First-principles data

r2SCAN + Landauer transport predicts that aluminum at the Σ13 (320) symmetric tilt boundary about the [001] axis in fcc copper (substituting for Cu, 1.45 solute atoms per nm²) (remark: this method missed its lab check on pure metals' clean boundaries; may not be converged) has a ΔRA relative to the clean boundary of -0.001 fΩ m², an ASR (area-specific resistance) of 0.117 fΩ m², an average reflection probability R of 12.0 % and a ballistic Landauer conductance per unit area of 1.025 ×10¹⁵ S/m².

PBEsol + Landauer transport predicts that Si at the Σ9 (114)[1-10] symmetric tilt boundary in body-centred cubic Mo (substituting for Mo, 1.19 solute atoms per nm²) (remark: the same calculation in r2SCAN missed its lab check on pure metals' clean boundaries) has a ΔRA relative to the clean boundary of -0.028 fΩ m², an ASR (area-specific resistance) of 0.813 fΩ m², an average reflection probability R of 50.8 % and a ballistic Landauer conductance per unit area of 0.6249 ×10¹⁵ S/m².

r2SCAN + Landauer transport gives P guest atoms at the symmetric (10-11)[1-210] tilt boundary of hcp Ru (substituting for Ru, 1.52 solute atoms per nm²) (remark: this method missed its lab check on pure metals' clean boundaries; may not be converged) a ΔRA relative to the clean boundary of 0.177 fΩ m², an ASR (area-specific resistance) of 0.461 fΩ m², an average reflection probability R of 42.8 % and a ballistic Landauer conductance per unit area of 0.9288 ×10¹⁵ S/m².

LAK + Landauer transport predicts that nickel incorporated on the ruthenium sublattice at the Σ5 (310) symmetric tilt grain boundary about [001] in CsCl-type RuAl (1.18 solute atoms per nm²) (remark: the same calculation in r2SCAN missed its lab check on pure metals' clean boundaries; the solute hardly binds there; the solute's site lies off the boundary plane; may not be converged) has a ΔRA relative to the clean boundary of 0.19 fΩ m², an ASR (area-specific resistance) of 2.76 fΩ m², an average reflection probability R of 78.2 % and a ballistic Landauer conductance per unit area of 0.2838 ×10¹⁵ S/m².

PBEsol with spin–orbit coupling + Landauer transport predicts that P at the Σ11 (113)[1-10] STGB in fcc Ir (substituting for Ir, 8.16 solute atoms per nm²) (remark: the same calculation in r2SCAN missed its lab check on pure metals' clean boundaries; the solute changed the boundary's structure; may not be converged) has a ΔRA relative to the clean boundary of 0.351 fΩ m², an ASR (area-specific resistance) of 0.680 fΩ m², an average reflection probability R of 56.9 % and a ballistic Landauer conductance per unit area of 0.8367 ×10¹⁵ S/m².

PBEsol + Landauer transport predicts that sulfur incorporated on the aluminum sublattice at the Σ5 (210) symmetric tilt grain boundary about [001] in CsCl-type NiAl (2.73 solute atoms per nm²) (remark: the same calculation in r2SCAN missed its lab check on pure metals' clean boundaries; may not be converged) has a ΔRA relative to the clean boundary of 0.043 fΩ m², an ASR (area-specific resistance) of 0.826 fΩ m², an average reflection probability R of 45.8 % and a ballistic Landauer conductance per unit area of 0.5544 ×10¹⁵ S/m².

r2SCAN + Landauer transport predicts that interstitial C impurity at an asymmetric Σ27 grain boundary in fcc Rh, (1 -4 1)/(-11 -4 5), misorientation 35.4° (site ranked 117 of 129 from the most stable by a learned potential, 1.09 solute atoms per nm²) (remark: this method missed its lab check on pure metals' clean boundaries) has a ΔRA relative to the clean boundary of 0.039 fΩ m², an ASR (area-specific resistance) of 0.484 fΩ m², a 1 − T̄ for electrons incident from the (1 -4 1) grain (T̄ = mean transmission probability) of 53.4 %, a 1 − T̄ for electrons incident from the (-11 -4 5) grain (T̄ = mean transmission probability) of 53.1 % and a ballistic Landauer conductance per unit area of 1.100 ×10¹⁵ S/m².